{"compound": "trigonal Sc2CF2", "space_group": "P-3m1", "method": "DFT-PBEsol", "remark": "doubtful", "hole mass (harmonic mean over directions) [m_e]": 1.055}
{"compound": "rhombohedral magnesium cadmium zinc selenide (Mg2CdZnSe4)", "space_group": "R3m", "method": "DFT-PBEsol", "remark": "doubtful: the gap is so narrow that the bands may be inverted", "hole mass (harmonic mean over directions) [m_e]": 0.545}